- H$_{6}$InTl (space group Fm-3m, no. 225): r²SCAN+rVV10 D(E) averaged from about 0.2 eV below to about 0.2 eV above E$_{F}$ 0.143 states/eV per atom
- Sb$_{4}$Sc$_{2}$Zn (space group P-4m2, no. 115), (001) biaxial strain, ε = -0.8%: vdW-DF2 (remark: doubtful: the k-mesh, or the interpolation on it, may be too coarse) D(E) averaged from about 0.2 eV below to about 0.2 eV above E$_{F}$ 0.380 states/eV per atom
- CaCu$_{3}$O$_{4}$ (space group Cmmm, no. 65): r2SCAN meta-GGA (remark: doubtful: the run may have ended in a false, metastable or unconverged electronic or spin state) D(E) averaged from about 0.2 eV below to about 0.2 eV above E$_{F}$ 0.372 states/eV per atom
- Li$_{2}$O$_{4}$PbSn (space group P-6m2, no. 187): DFT-LDA D(E) averaged from about 0.2 eV below to about 0.2 eV above E$_{F}$ 0.145 states/eV per atom
- orthorhombic CoPtNiSi3 (space group Pmm2), -3.6% uniaxial strain along [100]: AM05 D(E) averaged from about 0.2 eV below to about 0.2 eV above E$_{F}$ 0.550 states/eV per atom
- Ag$_{3}$Cu$_{5}$ (space group P2/m, no. 10): DFT-LDA (remark: doubtful: the k-mesh, or the interpolation on it, may be too coarse) D(E) averaged from about 0.2 eV below to about 0.2 eV above E$_{F}$ 0.296 states/eV per atom
- TeZr$_{7}$ (space group Fm-3m, no. 225): DFT-LDA D(E) averaged from about 0.2 eV below to about 0.2 eV above E$_{F}$ 1.170 states/eV per atom
- Ag$_{3}$AuSr$_{4}$ (space group Pmm2, no. 25), using the Sr$_{4}$AuZn$_{3}$ cell parameters: r2SCAN meta-GGA D(E) averaged from about 0.2 eV below to about 0.2 eV above E$_{F}$ 0.587 states/eV per atom, modulus of rigidity (Hill average) 15.68 GPa, Hill-averaged Young's modulus 40.90 GPa, isotropic Poisson ratio (VRH) 0.304, longitudinal sound speed in the polycrystalline material 3.084 km s⁻¹, transverse acoustic velocity v$_{T}$ in polycrystalline form 1.635 km s⁻¹
- Ti2Pd7 (space group C2/m): DFT-LDA D(E) averaged from about 0.2 eV below to about 0.2 eV above E$_{F}$ 0.710 states/eV per atom
- CaFeP$_{2}$Rh (space group I-4m2, no. 119): TM D(E) averaged from about 0.2 eV below to about 0.2 eV above E$_{F}$ 0.405 states/eV per atom
- Ba$_{2}$CuPt (space group R3m, no. 160), (0001) biaxial strain, ε = -2.25%: HSE06 hybrid DFT D(E) averaged from about 0.2 eV below to about 0.2 eV above E$_{F}$ 0.794 states/eV per atom, ⟨v$_{F}$⟩ 3.666 10⁵ m/s, strain energy 9.516 meV per atom, direction-averaged in-plane stress σ$_{ip}$ (positive for tension) -1.790 GPa
- D022 Pd$_{3}$Ta (space group I4/mmm, no. 139): DFT (PBEsol) D(E) averaged from about 0.2 eV below to about 0.2 eV above E$_{F}$ 0.354 states/eV per atom, ⟨v$_{F}$⟩ 5.335 10⁵ m/s, modulus of rigidity (Hill average) 100.2 GPa, Hill-averaged Young's modulus 263.9 GPa, elastic tensor component C$_{11}$ 322.5 GPa, elastic tensor component C$_{12}$ 213.7 GPa
- Y5NiSe4 (space group I4/m): r2SCAN meta-GGA D(E) averaged from about 0.2 eV below to about 0.2 eV above E$_{F}$ 0.664 states/eV per atom, modulus of rigidity (Hill average) 39.12 GPa, Hill-averaged Young's modulus 99.46 GPa, elastic tensor component C$_{11}$ 124.7 GPa, elastic tensor component C$_{12}$ 57.00 GPa, elastic tensor component C$_{13}$ 28.23 GPa
- GeHf$_{3}$Si$_{2}$Zr$_{3}$ (space group P-62m, no. 189), (11-20) biaxial strain, ε = +1%: HSE06 hybrid DFT D(E) averaged from about 0.2 eV below to about 0.2 eV above E$_{F}$ 0.368 states/eV per atom, strain energy 3.208 meV per atom, direction-averaged in-plane stress σ$_{ip}$ (positive for tension) 2.495 GPa
- CuN$_{3}$Pr$_{2}$ (space group Immm, no. 71): r2SCAN meta-GGA D(E) averaged from about 0.2 eV below to about 0.2 eV above E$_{F}$ 0.850 states/eV per atom, spin polarization near the Fermi level 88.63 %, largest atomic spin magnetic moment 1.652 μ_B
- AuCaZn$_{3}$ (space group I4mm, no. 107): vdW-DF3-opt2 D(E) averaged from about 0.2 eV below to about 0.2 eV above E$_{F}$ 0.464 states/eV per atom